HSE06 gives Mn on Zr's site in monoclinic ZrO2 (P21/c) (charge -2, spin 5/2, about C1 symmetry, nucleus: O with 3 Zr at 2.10 to 2.21 Å and 1 Mn at 2.33 Å, 2.33 Å from the atom with the most spin) a principal ¹⁷O hyperfine value (smallest in size) of -4.28 MHz, a principal ¹⁷O hyperfine value (middle in size) of -4.60 MHz, a principal ¹⁷O hyperfine value (largest in size) of -7.77 MHz and a core-polarization part of the isotropic ¹⁷O hyperfine coupling of 0.56 MHz. PBEsol on HSE06 geometries gives the carbon–titanium complex (C_O–Ti_Ga) in β-gallia (q = 0, S = 1/2, Ga site (6 O neighbors, d_avg = 2.00 Å) and O site (3 Ga neighbors, d_avg = 1.87 Å), near-Cs symmetry) (remark: this charge is never the stable one) a net spin on all the C atoms of 0.62 electrons, a net spin on all the Ga atoms of 0.02 electrons, a net spin on all the O atoms of 0.22 electrons and a net spin on all the Ti atoms of 0.14 electrons. RPBE//rev-vdW-DF2 predicts that the reaction Ta(CH3O)N* + H* → TaN* + CH3OH* on N-terminated ε-TaN(10-11) (remark: this method puts whole depositions too far uphill) has a reaction energy (each species adsorbed separately) of 1.99 eV. harmonic transition-state theory on optB88-vdW//rev-vdW-DF2 gives the reaction HI* → H* + I* on Mo(110) precovered with 8.9 Cl per nm² (1.12 nm² cell) (remark: the same calculation in rev-vdW-DF2 missed its lab check on clean surfaces' barriers; the layer rearranges into a higher form than its reference, and a lower one may exist; the barrier may be too low, as DFT didn't follow the whole path) a log10 of the forward rate constant in s⁻¹ (200 °C) of 6.3, a log10 of the forward rate constant in s⁻¹ (300 °C) of 7.2, a log10 of the forward rate constant in s⁻¹ (400 °C) of 7.9, a log10 of the backward rate constant in s⁻¹ (300 °C, per site at unit coverages) of 4.4 and a log10 of the reaction probability per collision from the gas (300 °C, if the layer doesn't block it) of -4.9. HSE06 predicts that the iron–phosphorus complex (Fe_Ga–P_N) in wurtzite gallium(III) nitride (P6₃mc) (charge 0, spin 5/2, about C3v symmetry, nucleus: P with 3 Ga at 2.22 Å and 1 Fe at 2.25 Å, part of the defect, 2.25 Å from the atom with the most spin) (remark: the isotropic part lacks core polarization) has an isotropic ³¹P hyperfine coupling a of 64.8 MHz and an axial ³¹P hyperfine coupling b (A∥ = a + 2b) of 11.5 MHz. HSE06 predicts that the carbon–silicon complex (C_O–Si_Hf) in monoclinic hafnium dioxide (P2₁/c) (O site, CN = 4 (Hf), d_avg = 2.20 Å, M = 0 μB (q = +2), 1 μB (q = +1), metastable at q = +2) (remark: it has rearranged away from the named sites; one charge is never the lowest (negative U)) has a transition level above valence band (+2/+1) of 2.40 eV and a transition level below conduction band (+2/+1) of 3.32 eV. optB88-vdW on rev-vdW-DF2 geometries gives an ordered monolayer of the alkyne C8H6 (R-C≡CH → RCC* + ½ H2, R = phenyl) on bare Ir(111) (5.24 molecules per nm², 2 per cell) (remark: this kind of calculation missed its lab check; such changes were mostly too negative; noisy by about 0.05 eV) a change in work function on coating of -2.51 eV. PW6B95-D3(BJ)//ωB97X-D3(BJ) gives the product complex of the gas-phase silylation Mo(CH2CHCH2)Cp(CO)2 + Si2Cl6 → Mo(SiCl3)Cp(CO)2 + SiCl3CH2CHCH2 (in the singlet electronic state) (remark: not checked against measurements) an enthalpy at 298 K relative to the separated reactants of -91.3 kJ/mol. HSE06 on r2SCAN geometries predicts that an In atom (bonded to 6 O; 3.93 Å from the defect) at interstitial H (charge -1; as H on metal; nearest metals In at 1.8 Å, In at 2.1 Å, In at 2.4 Å, Zn at 3.0 Å and Zn at 3.1 Å) in amorphous indium-zinc oxide (2:1 In:Zn) (remark: such values missed their lab check, which had only other elements; a learned potential made the glass; usually not the lowest form at this charge) has a quadrupole coupling C_Q of ¹¹⁵In of 112 MHz. r2SCAN gives the arsenic–boron complex (As_Ga–B_Ga) in zinc-blende gallium(III) arsenide (lowest-energy configuration for each charge state) a lowest principal value of the elastic dipole (positive if it expands the crystal) (charge +1, Fermi level at the valence band top) of -8.2 eV, a middle principal value of the elastic dipole (positive if it expands the crystal) (charge +1, Fermi level at the valence band top) of -6.9 eV and a highest principal value of the elastic dipole (positive if it expands the crystal) (charge +1, Fermi level at the valence band top) of -2.1 eV. r2SCAN+rVV10 predicts that the reaction O-SnMe(NMe2)2* + O3 → O-Sn(NMe2)2(OOOMe)* (oxidant's insertion; following O-H* + SnMe(NMe2)3 → O-SnMe(NMe2)2* + HNMe2; the grafted Sn is bonded to one O of the surface) on hydroxylated α-cristobalite SiO₂(101) with 4.9 single silanols per nm² (A = 1.63 nm² per surface cell) (remark: the surface has already gained unpaired spins) has a zero-point correction to the adsorption energy before reaction of 0.05 eV. DD-RSH-CAM gives a cadmium dopant on a magnesium site in magnesium aluminum oxide spinel (Fd3̄m) a distance from the Cd atom to its nearest neighbour, O (charge +1) of 2.04 Å, a displacement of the Cd atom from the lattice site (charge +1) of 0.12 Å, a distance from the Cd atom to its nearest neighbour, O (charge 0) of 2.07 Å, a displacement of the Cd atom from the lattice site (charge 0) of 0.00 Å, a distance from the Cd atom to its nearest neighbour, O (charge -1) of 2.14 Å and a displacement of the Cd atom from the lattice site (charge -1) of 0.01 Å.